DFT results

Formula & Space group & Case & Functional & Remark & Result \\
\hline
monoclinic GaSi3C3N (1 0 -1) surface & Pm & Ga-terminated, with C beneath & DFT-r2SCAN & - & work function 5.3 eV \\
hexagonal PdNdSb & P63/mmc & neutral antimony monovacancy, Sb-rich & DFT-r2SCAN & Another defect let the crystal relax to a form that is 7 meV per atom lower, so the crystal may be unstable, though in a metal so small a gain may come from the sampling of k-points & formation energy before geometry optimization 3.88 eV; ΔM_tot (excluding 4f moments) 0.0 μB \\